First-principles data

Formula & Symmetry & expt. & Theory & Result \\
\hline
Fm-3m TaC(100) on P-3m1 Ta2C(01-11), fit 2 & - & - & r2SCAN+rVV10 & work of separation 3.15 J/m²; shortest distance across 2.13 Å; contact potential -0.899 eV \\
BaSnO3(110) grown on ScNbO4(110) & - & - & r2SCAN+rVV10 with HSE06 band edges & valence offset (film less substrate) 0.206 eV; conduction offset (film less substrate) -2.35 eV \\
InAs(111)A grown on Sb2Te3(0001) & - & - & r2SCAN+rVV10 with HSE06 band edges & valence offset (film less substrate) 0.434 eV; conduction offset (film less substrate) 0.513 eV \\
BN & F-43m, cubic & band gap = 6.4 eV (cubic) & r2SCAN & calculated band gap 5.00 eV \\